Computed values

Within ωB97M-V/SMD//B3LYP-D4, the first intermediate in Ti–O bond rupture by aqueous H2PO4⁻ attack on a Ti(OH)3–OTi(OH)3 cluster representing TiO2 (3 further explicit waters, etchant at 1 mol/L, a path on which the metal first binds the new group; at this point: with the bond whole and a new group other than water on the metal) is found to have a Ti-O Wiberg bond order (bond to the leaving group) of 1.01, an intrinsic atomic orbital charge on the central Ti of 1.50 e and an intrinsic atomic orbital charge on the leaving O of -0.76 e.
Within ωB97M-V/SMD//B3LYP-D4, the initial intermediate in aqueous-phase Ti–O bond breaking by HF in the Ti(OH)2F–OTi(OH)3 cluster model of TiO2 (3 further explicit waters, etchant at 1 mol/L, a path on which the metal first binds the new group; at this point: with the bond whole and a new group other than water on the metal) is found to have a Ti-O Wiberg bond order (bond to the leaving group) of 1, an intrinsic atomic orbital charge on the central Ti of 1.58 e and an intrinsic atomic orbital charge on the leaving O of -0.75 e.
Within ωB97M-V/SMD//B3LYP-D4, the initial intermediate in aqueous-phase Ti–O bond breaking by H3PO4 in the TiF3–OTi(OH)3 cluster model of TiO2 (3 further explicit waters, etchant at 1 mol/L, a path on which the metal first binds the new group; at this point: with the bond whole and a new group other than water on the metal) is found to have a Ti-O Wiberg bond order (bond to the leaving group) of 1.18, an intrinsic atomic orbital charge on the central Ti of 1.61 e and an intrinsic atomic orbital charge on the leaving O of -0.71 e.
Within ωB97M-V/SMD//B3LYP-D4, the first transition state in the aqueous cleavage of the Ti-O bond of Ti(OH)3-OTi(OH)3 (a cluster model of TiO2) by NH3 (3 further explicit waters, etchant at 1 mol/L, a path on which the metal first binds the new group; at this point: Ti-N forms) is found to have a Ti-O Wiberg bond order (bond to the leaving group) of 1.03, an intrinsic atomic orbital charge on the central Ti of 1.50 e, an intrinsic atomic orbital charge on the leaving O of -0.73 e and a Ti-N Wiberg bond order (forming bond) of 0.07.
the intermediate state in Ti-O bond cleavage by F⁻(aq) in TiO2 modeled as the cluster Ti(OH)3-OTi(OH)3 (3 further explicit waters, etchant at 1 mol/L, a path on which the metal first binds the new group; at this point: with the bond whole and a new group other than water on the metal) was studied in ωB97M-V/SMD//B3LYP-D4, where its Ti-O Wiberg bond order (bond to the leaving group) equals 1.11, its intrinsic atomic orbital charge on the central Ti equals 1.53 e, its intrinsic atomic orbital charge on the leaving O equals -0.78 e and its Ti-F Wiberg bond order (new bond) equals 0.70.
Within ωB97M-V/SMD//B3LYP-D4, the second intermediate in the aqueous cleavage of the Ti-O bond of Ti(OH)3-OSi(OH)3 (a cluster model of a silicate of Ti) by HCl (3 further explicit waters, etchant at 1 mol/L, its parts already together, a path on which the metal first binds the new group; at this point: with the bond whole and a new group other than water on the metal) is found to have a Ti-O Wiberg bond order (bond to the leaving group) of 0.33, an intrinsic atomic orbital charge on the central Ti of 1.34 e, an intrinsic atomic orbital charge on the leaving O of -0.86 e and a Ti-Cl Wiberg bond order (new bond) of 0.66.
the first transition state for Ti-O bond cleavage by HF with H3O⁺ in the TiO2 cluster model Ti(OH)2F-OTi(OH)3 in water (3 further explicit waters, etchant at 1 mol/L, its parts already together, a path on which the metal first binds the new group; at this point: Ti-F forms and 2 H transfers) was studied in ωB97M-V/SMD//B3LYP-D4 (remark: the vibrations don't confirm a saddle), where its Ti-O Wiberg bond order (bond to the leaving group) equals 0.93, its intrinsic atomic orbital charge on the central Ti equals 1.59 e and its intrinsic atomic orbital charge on the leaving O equals -0.72 e.
the second intermediate in the aqueous cleavage of the Ti-O bond of Ti(OH)3-OTi(OH)3 (a cluster model of TiO2) by HO2⁻ (keeping its O-O bond) (3 further explicit waters, etchant at 1 mol/L, a path on which the metal first binds the new group; at this point: with the bond whole and a new group other than water on the metal) was studied in ωB97M-V/SMD//B3LYP-D4, where its Ti-O Wiberg bond order (bond to the leaving group) equals 1.17, its intrinsic atomic orbital charge on the central Ti equals 1.48 e and its intrinsic atomic orbital charge on the leaving O equals -0.77 e.
the first transition state in the wet etching of TiO2 by Cl⁻(aq), modeled as Ti-O bond breaking in the Ti(OH)3-OTi(OH)3 cluster (3 further explicit waters, etchant at 1 mol/L, a path on which the metal first binds the new group; at this point: Ti-Cl forms) was studied in ωB97M-V/SMD//B3LYP-D4, where its Ti-O Wiberg bond order (bond to the leaving group) equals 0.62, its intrinsic atomic orbital charge on the central Ti equals 1.50 e, its intrinsic atomic orbital charge on the leaving O equals -0.79 e and its Ti-Cl Wiberg bond order (forming bond) equals 0.12.
Within ωB97M-V/SMD//B3LYP-D4, intermediate IM2 in the attack of H3PO4 on Ti(OH)3-OTi(OH)3 (a molecular model of TiO2) leading to Ti–O cleavage in water (3 further explicit waters, etchant at 1 mol/L, a path on which the metal first binds the new group; at this point: with the bond whole and a new group other than water on the metal) is found to have a Ti-O Wiberg bond order (bond to the leaving group) of 1.07, an intrinsic atomic orbital charge on the central Ti of 1.48 e and an intrinsic atomic orbital charge on the leaving O of -0.68 e.
the first transition state in the aqueous cleavage of the Ti-O bond of Ti(OH)3-OTi(OH)3 (a cluster model of TiO2) by HO2⁻ (keeping its O-O bond) (3 further explicit waters, etchant at 1 mol/L, a path on which the metal first binds the new group; at this point: Ti-O forms) was studied in ωB97M-V/SMD//B3LYP-D4, where its Ti-O Wiberg bond order (bond to the leaving group) equals 0.70, its intrinsic atomic orbital charge on the central Ti equals 1.39 e, its intrinsic atomic orbital charge on the leaving O equals -0.79 e and its Ti-O Wiberg bond order (forming bond) equals 0.06.
Within ωB97M-V/SMD//B3LYP-D4, the initial intermediate in aqueous-phase Ti–O bond breaking by HCl in the Ti(OH)2F–OTi(OH)3 cluster model of TiO2 (3 further explicit waters, etchant at 1 mol/L, its parts already together, a path on which the metal first binds the new group; at this point: with the bond whole and a new group other than water on the metal) is found to have a Ti-O Wiberg bond order (bond to the leaving group) of 1.05, an intrinsic atomic orbital charge on the central Ti of 1.46 e, an intrinsic atomic orbital charge on the leaving O of -0.73 e and a Ti-Cl Wiberg bond order (new bond) of 0.65.